DFT results

Calculations on the initial uptake of tetrakis(dimethylamido)hafnium after the inhibitor (dimethylamino)trimethylsilane (100 Pa; a layer with a one-molecule gap in each cell wherever it stays) on clean W(110) vs. amorphous Ta2O5 with 4.7 OH/nm² (10 Pa precursor partial pressure) with transition-state theory on r²SCAN+rVV10 (no better than guessing on published processes) (remark: this method missed its lab check on sticking probabilities; first steps on ideal surfaces, not a film's selectivity; one patch of a glass that a learned potential made; the slab has a lower form; this approach missed its lab check on selectivity; uptake on W(110) may be too high) yield a log10(R_W(110)/R_Ta2O5) for uptake at 150 °C of 6.7.